Calculated properties

NaCa2TaO5 in Immm / CAM-B3LYP / computed minimum vertical band gap 8.072 eV / arithmetic mean of the Voigt and Reuss shear moduli 48.38 GPa / E<sub>VRH</sub> 128.2 GPa / Poisson's ratio (Voigt–Reuss–Hill average) 0.325 / longitudinal acoustic velocity (polycrystalline average) 6.247 km s⁻¹ / aggregate shear-wave velocity V<sub>S</sub> 3.182 km s⁻¹
Lu4Se5S in P-1 / HSE06 / computed minimum vertical band gap 2.201 eV / hole effective mass (harmonic mean over directions) 0.350 m_0
ordered Rb<sub>0.6</sub>Na<sub>0.4</sub>I in #71 / LDA / computed minimum vertical band gap 3.052 eV
Zn<sub>3</sub>STe<sub>2</sub> in #156 / HSE06 / computed minimum vertical band gap 1.367 eV
Li2HfBr6 in P-31m / HSE06+D3 / computed minimum vertical band gap 4.578 eV
Te<sub>2</sub>Se in #186 / DSH / computed minimum vertical band gap 0.860 eV
BaCaBiF in #129 / HSE06 / computed minimum vertical band gap 1.699 eV
GeSi<sub>4</sub>C<sub>4</sub>Sn in #82 / revM06 / computed minimum vertical band gap 3.295 eV